Formula  Space group  System  Method  Remark  Result
AlN  #186  ordered alloy with Si on 1 of 8 N sites, WZ structure, P3m1 Al8N7Si cell, charge state q = 0, tension ∥ [0001], other σ_ij = 0  r2SCAN  -  transverse strain (perpendicular to the load and to [2-1-10], at 10.6% tensile strain) -1.6 %; transverse strain (perpendicular to the load and to [2-1-10], at 11.2% tensile strain) -1.7 %
NH3 substituting for Se in freestanding monolayer 2H-WSe2  -  -  rev-vdW-DF2  such values missed their lab check  transition level above valence band (+2/+1) 0.05 eV; transition level below conduction band (+2/+1) 1.55 eV; transition level relative to the vacuum level (+2/+1) -5.27 eV